According to PBEsol, MnFePt₃Ni₃ (space group P4̄m2, no. 115) (on the lattice of MnFeCo3Ni3) has an average nearest-neighbor distance of 2.428 angstrom and a mean Pt-site bond distance (CN = 12) of 2.481 angstrom. At the r2SCAN level, Y₃ScIn₂N₆ (space group Pmmm, no. 47) (+3% biaxial strain in the (001) plane, other dimensions held) shows an average nearest-neighbor distance of 2.411 angstrom, a shortest bond length from N to its first coordination sphere of 2.354 angstrom and a distance from N to its farthest first-shell neighbor of 2.474 angstrom.